## hexagonal C2Nb4SSi [#187]
DFT (r2SCAN) results
Nb 4d orbital occupancy per atom: 4.1
centre of gravity of the occupied Nb 4d states with respect to the Fermi energy: -3.82 eV
Si 3p orbital occupancy per atom: 2.8
centre of gravity of the occupied Si 3p states with respect to the Fermi energy: -3.14 eV
C 2p orbital occupancy per atom: 3.2
centre of gravity of the occupied C 2p states with respect to the Fermi energy: -4.82 eV

## orthorhombic Ge6Mo2Ti [#21]
DFT (r2SCAN) results
absorption cross section per unit volume of a small sphere in water from 400 to 700 nm: 8.1 μm²/μm³
absorption cross section per unit volume of a small sphere in water from 700 to 1350 nm: 2.5 μm²/μm³

## tetragonal Ba2Cu3NdO6 [#123]
r2SCAN+U results
cell volume per atom: 15.1 Å³ per atom

## Y3ZnIn2 [P-3m1]
DFT (r2SCAN) results
V_zz(Zn): 0.17 ×10²¹ V/m²
η_Q(Zn): 0.00
unsigned quadrupole coupling constant (QCC) of Zn: 0.487 MHz
highest Zn NQR frequency: 0.146 MHz

## tetragonal AsCsMg [#129]
hybrid DFT (HSE06) results
theoretical electronic band gap: 1.80 eV

## monoclinic Cu2Ga3Sr2 [#12]
DFT (r2SCAN) results
nearest-neighbour Cu–Ga distance: 2.48 angstrom
nearest-neighbour Sr–Cu distance: 3.10 angstrom

## rhombohedral O12ReSc6 [#148]
DFT (r2SCAN) results
conduction-band density-of-states effective mass: 11 m_0
effective conduction band density of states (300 K): 8.7e+20 cm⁻³
energy separation to the next conduction band of the same spin: 0.00 eV
effective hole mass: 43 m_0
hole density-of-states effective mass: 22 m_0
valence band effective density of states N_v at room temperature: 2.6e+21 cm⁻³

## tetragonal NbPd6V [#123]
DFT (r2SCAN) results
average Bader volume per Nb atom: 12.7 Å³
average Bader volume per V atom: 10.7 Å³
average Bader volume per Pd atom: 16.2 Å³